Simulation summary

optB88-vdW//r2SCAN+rVV10 gives trimethylgallium adsorbed on a full inhibitor layer of aniline (bound by aniline + OH* → C6H6N* + H2O; 4.2 per nm²) on a-HfO2 with an OH site density of 6.7 sites/nm² (in-plane cell area 1.19 nm²) (remark: not checked against measurements; one patch of a glass that a learned potential made) an energy change on adsorption of the intact molecule (negative if bound) of -0.64 eV. rev-vdW-DF2//r2SCAN+rVV10 gives H2 adsorbed on a full inhibitor layer of CF3COOH (bound by CF3COOH → C2OF3* + O* + ½ H2; 3.4 per nm²) on clean (110) surface of tungsten (in-plane cell area 1.48 nm²) (remark: r2SCAN+rVV10 missed its lab check on layers' densities and losses) an energy change on adsorption of the intact molecule (negative if bound) of -0.02 eV.